Simulation summary

| crystal | symmetry | system | method | remark | result |
|---|---|---|---|---|---|
| Hg2WO5 | P1 | (110) surface | DFT-r2SCAN | perhaps lowered by a distortion | surface energy 0.4 J/m² |
| fluorite-type thulium dihydride | - | (111) face | DFT-r2SCAN | - | work function 2.9 eV |
| MgCd$_2$GeTe$_2$Se$_2$ | R3m | - | DFT-r2SCAN | - | electronic permittivity by r2SCAN 10.32 |
| Gd$_7$Mo$_7$O$_{30}$ | R$\bar{3}$ | temperature: 300 | Boltzmann equation in r2SCAN+U | without scattering by spins | mean lattice thermal conductivity in r2SCAN+U at 300 K 1.63 W/(m K); lattice thermal conductivity in its worst direction at 300 K by the Boltzmann equation in r2SCAN+U 1.62 W/(m K); ratio of the best direction's lattice thermal conductivity to the worst's at 300 K by the Boltzmann equation in r2SCAN+U 1.01 |